compound; space group; case; theory; remark; result
amorphous SiBCN with 8% H (modelled as Si28B24N54C8H10); -; reaction B-C + NH3 → B-NH2 + H-C of one molecule with one B-C bond, at one 1.55 Å bond picked as typical, with the attacked B bonded to 2 N and 1 C, and the leaving C to 2 B and 2 Si at angles of 99°, 111° and 118° to the bond; r2SCAN+rVV10; "not checked against measurements; the glass is a bond-switching model; other bonds change too; this glass's gap and easiest reactions may be those of defects"; energy of the molecule beside the bond before it reacts (relative to the free gas and the empty glass) -1.31 eV
TaF2 → TaF + F (gas phase); -; -; B2GP-PLYP-D3(BJ)//ωB97X-D3(BJ); "not checked against measurements; a ground state's spin is unsure; spin-contaminated"; bond dissociation energy at 0 K 6.61 eV
gas-phase dissociation Si(OH)3(OMe) → Si(OH)2(OMe) + OH; -; -; r2SCAN-D4//ωB97X-D3(BJ); not checked against measurements; bond dissociation energy at 0 K 5.61 eV
amorphous In-Ga-Zn-O (In:Ga:Zn = 5:1:6); -; "O atom (bonded to 1 Ga and 2 Zn; 3.29 Å from the defect) at interstitial H (charge +1; as a hydroxyl; nearest metals Zn at 2.4 Å, Zn at 2.5 Å, In at 2.5 Å, Zn at 2.5 Å and Ga at 2.6 Å)"; r2SCAN; "not checked against measurements; a learned potential made the glass; without the cell's charged background, about 0.2 eV higher per unit of positive charge; with the core hole its sign may differ"; "initial-state O 1s binding-energy shift (relative to its element's mean in the defect-free film) -0.08 eV; initial-state O 1s binding-energy shift (relative to the same atom without the defect) 0.01 eV"
W_Ga-H complex near the a-HfO2/a-InGa3Zn2O8 interface; -; within non-crystalline InGa3Zn2O8, 1.5 Å from interface no. 1; TASK; "one site in one model; shallow levels aren't counted; includes a wider rearrangement of the stack"; stable charge across the gap of amorphous InGa3Zn2O8 4 e
ordered Hf0.5Zr0.5O2; No. 7; Cu_Hf, net magnetization 4 μB (q = +1), 3 μB (q = 0); HSE06; "one charge is never the lowest (negative U); the same atoms are lower as another defect; the spin is unsure; the host also self-traps holes; such energies were too low in their lab check"; vertical photoionization energy (hole release from charge +1) 1.43 eV
monoclinic HfO2; P21/c; P on Hf's site, charge -1, C1 symmetry, atom: the defect's P, with 3 O as neighbours; r2SCAN; -; "single-atom (Einstein) wavenumber (stiffest axis, with all other atoms held) 518 cm-1; single-atom (Einstein) wavenumber (middle axis, with all other atoms held) 492 cm-1; single-atom (Einstein) wavenumber (softest axis, with all other atoms held) 439 cm-1"
SiH2Cl adsorbed on Si-terminated CoSi2(111) precovered with 5.4 SiCl per nm²; -; 1.12 nm² cell; optB88-vdW//rev-vdW-DF2; the same calculation in rev-vdW-DF2 missed its lab check on clean surfaces; "formation energy (against SiH4(g), HCl(g) and H2(g)) -1.60 eV; change in adsorption energy from the clean surface (positive if weaker) 0.12 eV"
the gas-phase dissociation IrCl4 → IrCl3 + Cl; -; -; ωB97M-V//ωB97X-D3(BJ); not checked against measurements; bond dissociation energy at 0 K 2.09 eV
CH2CNH adsorbate on Cu(111); -; -; rev-vdW-DF2; this method missed its lab check on binding energies; "harmonic free energy of adsorption at 10 Pa (200 °C) 0.58 eV; harmonic free energy of adsorption at 10 Pa (300 °C) 0.85 eV; harmonic free energy of adsorption at 10 Pa (400 °C) 1.13 eV"
zinc blende GaN doped with Si on 12.5% of cation sites, charge-compensated by cation vacancies on 4.17% of cation sites; -; zero pressure, one Ga40Si6N48 SQS; HSE06 on r2SCAN+rVV10 geometries; not checked against measurements; "highest filled level relative to the wurtzite phase's (aligned at the anions) -0.07 eV; lowest empty level relative to the wurtzite phase's (aligned at the anions) -0.13 eV"
amorphous In-Ga-Zn oxide (In:Ga:Zn = 10:1:1); -; "O atom (bonded to 3 In and 1 Zn; 3.59 Å from the defect) at interstitial H (charge +1; as a hydroxyl; nearest metals In at 2.5 Å, In at 2.6 Å, Zn at 2.8 Å, In at 3.1 Å and Ga at 3.3 Å)"; r2SCAN; "such values missed their lab check; a learned potential made the glass"; "quadrupole coupling C_Q of ¹⁷O 2.90 MHz; field-gradient asymmetry η 0.48"